crystal & symmetry & system & theory & remark & energy change of the overall reaction per etched atom [eV] \\
\hline
amorphous ZrF4 & - & reaction Zr* + 4 F* + 4 Hhfac(g) → Zr vacancy + Zr(hfac)4(g) + 4 HF(g) at a top Zr atom (originally bonded to 6 F), 1.39 nm² cell & RPBE//r²SCAN+rVV10 & r2SCAN+rVV10 missed its lab check on which materials etch; one site of one small amorphous model & 2.74 \\
CaF$_2$ (bulk) & Fm-3m & etch reaction CaF2(s) + HCOOH(g) → CaF(HCOO)(g) + HF(g) & ωB97M-V//r²SCAN+rVV10 & only r2SCAN+rVV10 has a lab check's verdict & 4.13 \\
(100)-oriented MgO with a clean surface & - & reaction Mg* + 2 HCl(g) + 2 NMe3(g) → Mg vacancy holding 2 H + MgCl2(NMe3)2(g) at a top Mg atom (originally bonded to 5 O), lateral cell area of 1.41 nm² & rev-vdW-DF2//r²SCAN+rVV10 & not checked against measurements & -1.38 \\
hexacoordinate site on the (100) face of ScF$_3$ & - & reaction Sc* + 3 F* + 2 NH3(g) → Sc vacancy + ScF3(NH3)2(g) at a top Sc atom (originally bonded to 6 F), lateral cell area of 1.62 nm² & RPBE//r²SCAN+rVV10 & not checked against measurements; includes a rearrangement of the surface; the vacancy's form may be peculiar to r2SCAN+rVV10 & 2.24 \\
PdCl$_2$ (bulk) & Pnnm & etch reaction PdCl2(s) + en(g) → PdCl2(en)(g) (en = ethylenediamine) & r²SCAN+rVV10 & - & -0.20 \\
Cl-covered monoclinic HfO$_2$($\bar{1}$11), 9.2 Cl atoms/nm² & - & reaction Hf* + 4 Cl* + 3 Hacnac(g) → Hf vacancy + HfCl(acnac)3(g) + 3 HCl(g) (acnac = 4-iminopent-2-en-2-olate) at a top Hf atom (originally bonded to 4 O and 3 Cl), lateral cell area of 1.31 nm² & HSE06-D3(BJ)//r²SCAN+rVV10 & r2SCAN+rVV10 missed its lab check on which materials etch; includes the strain of a crowded layer; may include a rearrangement of the surface & 1.63 \\
β-ZrF$_4$(100) with one additional formula unit of ZrF$_4$ & - & reaction Zr* + 4 F* + 4 SiBr4(g) → ZrBr4(g) + 4 SiFBr3(g) at the added Zr atom (originally bonded to 6 F), lateral cell area of 1.54 nm² & rev-vdW-DF2//r²SCAN+rVV10 & r2SCAN+rVV10 missed its lab check on which materials etch & 0.26 \\
amorphous HfOF2 & - & reaction Hf* + 4 F* + SiI4(g) → Hf vacancy + HfF3I(g) + SiFI3(g) at a top Hf atom (originally bonded to 6 F), 1.39 nm² cell & r²SCAN+rVV10 & this method missed its lab check on which materials etch; one site of one small amorphous model & 2.69 \\
SnF$_4$ (bulk) & I4/mmm & etch reaction SnF4(s) + THF(g) → SnF4(THF)(g) & ωB97M-V//r²SCAN+rVV10 & only r2SCAN+rVV10 has a lab check's verdict & 0.84 \\
GaF3(01-12) with one added GaF3 unit & - & reaction Ga* + 3 F* + 2 Ga(NMe2)3(g) → 3 GaF(NMe2)2(g) at the added Ga atom (originally bonded to 6 F), 2.01 nm² cell & r²SCAN+rVV10 & this method missed its lab check on which materials etch & 2.30 \\
ZnF$_2$ (101) surface & - & reaction Zn* + 2 F* + Sn(acac)2(g) → Zn vacancy + ZnF(acac)(g) + SnF(acac)(g) at a top Zn atom (originally bonded to 5 F), lateral cell area of 1.32 nm² & ωB97M-V//r²SCAN+rVV10 & r2SCAN+rVV10 missed its lab check on which materials etch & 2.87 \\
fluorinated m-ZrO$_2$($\bar{1}$11) with 18.0 F/nm² & - & reaction Zr* + 4 F* + 3 Hacac(g) → Zr vacancy + ZrF(acac)3(g) + 3 HF(g) at a top Zr atom (originally bonded to 6 F; already out on the surface, 6.4 Å from its lattice site), restructured surface, 1.33 nm² supercell & RPBE//r²SCAN+rVV10 & r2SCAN+rVV10 missed its lab check on which materials etch; the surface has many rebuilt forms, and lower ones may exist; the surface is metastable, as it has a lower form & 1.96 \\
LaCl$_3$ (10$\bar{1}$0) surface & - & reaction La* + 3 Cl* + 2 PF3(g) → La vacancy + LaCl3(PF3)2(g) at a top La atom (originally bonded to 8 Cl), lateral cell area of 1.96 nm² & rev-vdW-DF2//r²SCAN+rVV10 & not checked against measurements & 3.87 \\
alpha-AlF$_3$ (01$\bar{1}$2), 6-fold coordinated site & - & reaction Al* + 3 F* + 2 PEt3(g) → Al vacancy + AlF3(PEt3)2(g) at a top Al atom (originally bonded to 6 F), lateral cell area of 1.92 nm² & r²SCAN+rVV10 & not checked against measurements & 3.29 \\
ZnCl$_2$ (bulk) & Pna21 & etch reaction ZnCl2(s) + 2 SMe2(g) → ZnCl2(SMe2)2(g) & ωB97M-V//r²SCAN+rVV10 & only r2SCAN+rVV10 has a lab check's verdict & -0.03 \\